DFT results

| crystal | method | hole barrier from KH into Si [eV] | electron barrier from Si into KH [eV] |
|---|---|---|---|
| NaCl-type KH(100)/cubic Si(110), coincidence cell 4 | r2SCAN+rVV10 with HSE06 band edges | -0.781 | 2.61 |